Computed values

TiRhPdIn (space group I-4m2, no. 119); r²SCAN; reflection dip wavelength λ_dip 510 nm; R_min at the reflectivity dip 49 %
Mn3Ir (space group P4/mmm, no. 123); r²SCAN; N_3d(EF) of Mn in states/(eV·Mn atom) 0.32; N_5d(EF) of Ir in states/(eV·Ir atom) 0.23